Calculated properties

## Co3NiSi8 [Pm-3m, no. 221], under 8 GPa
PBEsol results
calculated band gap: 0.00 eV

## Mo2CSi [R-3m, no. 166]
r2SCAN results
calculated band gap: 0.00 eV